Calculations on FeRh₂Ir₉ (P4/mmm) with r2SCAN meta-GGA yield a density of states at the Fermi level of 0.88 per eV per atom. Calculations on Zr4RhPd (P4/mcc) with r2SCAN meta-GGA yield an imaginary part of the dielectric constant due to interband transitions at 3 eV of 13 and an imaginary part of the dielectric constant due to interband transitions at 5 eV of 9.0. Calculations on Mo₃Mn₈Ir (P3m1) with r2SCAN meta-GGA yield a N(E_F) with SOC of 0.82 per eV per atom. With r2SCAN meta-GGA, we obtain for Sr₅YIn₆ (Immm) a density of states at the Fermi level of 0.46 per eV per atom. With r2SCAN meta-GGA, we obtain for AuCrS₂ (R3m) an average atomic basin volume of gold from Bader analysis of 22.6 Å³, an average atomic basin volume of chromium from Bader analysis of 9.5 Å³ and an average atomic basin volume of sulfur from Bader analysis of 20.1 Å³. Calculations on Sc₃Zr₃RuTe₂ (P6̄2m) with r2SCAN meta-GGA yield a density of states at the Fermi level of 0.89 per eV per atom. With r2SCAN+rVV10, we obtain for C₁₄H₃₀CuN₈O₂S₂ (P1̄) an O–H nearest-neighbor distance of 0.99 Å, a N–H nearest-neighbor distance of 1.03 Å, a C–H nearest-neighbor distance of 1.09 Å, a C–N nearest-neighbor distance of 1.17 Å, a C–S nearest-neighbor distance of 1.64 Å and a Cu–N nearest-neighbor distance of 2.00 Å. With r2SCAN meta-GGA, we obtain for monoclinic KErW₂O₈ (remark: 4f levels left out) a bandgap pressure coefficient α_P of 3.4 meV/GPa, a computed volume deformation potential of the band gap a_V of -0.36 eV, a computed V(∂E_g^dir/∂V) of 0.29 eV and an incompressibility K of 105 GPa. With r2SCAN meta-GGA, we obtain for YAu₈In₂ (C2/m) an imaginary part of the dielectric constant due to interband transitions at 0.5 eV of 100, an imaginary part of the dielectric constant due to interband transitions at 0.75 eV of 65, an imaginary part of the dielectric constant due to interband transitions at 1 eV of 45, an imaginary part of the dielectric constant due to interband transitions at 1.25 eV of 28, an imaginary part of the dielectric constant due to interband transitions at 1.5 eV of 21 and an imaginary part of the dielectric constant due to interband transitions at 2 eV of 18. With r2SCAN meta-GGA, we obtain for Tl₂S₃ (Cmc2₁) a r2SCAN band gap without spin-orbit coupling of 0.90 eV. Calculations on Ca₂PtAlO₆ (P2₁/c) with r2SCAN meta-GGA yield an absolute value of eQV_zz/h at the aluminum nucleus of 0.933 MHz and a highest-frequency Al NQR line of 0.271 MHz. With r2SCAN meta-GGA, we obtain for Ag₂BeSiSe₄ (I4̄) an electron DOS mass m_de of 0.18 m₀, a conduction-band effective DOS at 300 K of 1.9e+18 per cm³, an energy separation to the next conduction band of 0.64 eV, a hole effective mass of 1.1 m₀, a hole density-of-states effective mass of 3.1 m₀ and a N_V (300 K) of 1.4e+20 per cm³. With HSE06 hybrid DFT, we obtain for BaGdNiFeO₅ (P4mm) a largest magnitude of the magnetisation integrated over one Gd-centred atomic sphere of 6.90 μ_B, a largest magnitude of the magnetisation integrated over one Fe-centred atomic sphere of 3.76 μ_B, a largest magnitude of the magnetisation integrated over one Ni-centred atomic sphere of 1.60 μ_B and a largest magnitude of the magnetisation integrated over one O-centred atomic sphere of 0.16 μ_B. With HSE06 hybrid DFT, we obtain for YMn₃(BO₃)₄ (R3) a computed direct gap E_g^dir of 2.73 eV. With r2SCAN meta-GGA, we obtain for Y₈PdCu₂ (C2/m) a compression modulus of 53 GPa. Calculations on Y₆CuAl₅ (Cmmm) with r2SCAN meta-GGA yield an imaginary part of the dielectric constant due to interband transitions at 3 eV of 15 and an imaginary part of the dielectric constant due to interband transitions at 5 eV of 4.8. With r2SCAN meta-GGA, we obtain for PdAg4Au7 (P-1) an unscreened plasma frequency of 6.50 eV, a root-mean-square Fermi velocity of 10.5 ×10⁵ m/s, a λ × ρ_0 of 12.8 ×10⁻¹⁶ Ω m², a smallest intraband plasma frequency of 5.73 eV, a Drude plasma energy (maximum over directions) of 7.19 eV and a resistivity scaling figure of merit ρλ for the best axis of 10.7 ×10⁻¹⁶ Ω m². Calculations on La4MgZn5 (P4/mmm) with r2SCAN meta-GGA yield a formation energy per atom of -0.27 eV/atom. With HSE06 hybrid DFT, we obtain for Cs2RbHg3F12 (C2) a computed direct gap E_g^dir of 1.30 eV and a computed electronic band gap E_g with SOC included of 1.20 eV. Calculations on CaMg₄Ag (Pmma) with r2SCAN meta-GGA yield a computed band gap of 0.00 eV. With r2SCAN+rVV10, we obtain for BaSr₂SnSe₄ (Imma) an E_above_hull of 69 meV per atom, a cohesive energy per atom of 4.41 eV/atom, a mass density of 4.98 g/cm3 and a DFT+SOC formation energy of -1.854 eV/atom. Calculations on Ba6Ru3O14 (P3) with r2SCAN meta-GGA yield a PDOS(E_F) of barium 5d orbitals per eV per atom of Ba of 0.048, a PDOS(E_F) of ruthenium 4d orbitals per eV per atom of Ru of 1.49 and a PDOS(E_F) of oxygen 2p orbitals per eV per atom of O of 0.28. With r2SCAN + SOC, we obtain for SrCa₂SnSe₄ (P2/m) a valence-band spin splitting of 0.00 meV, a valence-band spin-splitting constant of 0.00 eV Å, a conduction-band spin splitting of 0.00 meV and a conduction-band spin-splitting coefficient α of 0.00 eV Å. Calculations on PtGeS (Pca2₁) with r2SCAN meta-GGA yield an energy spacing of the two uppermost valence bands of 0.00 eV.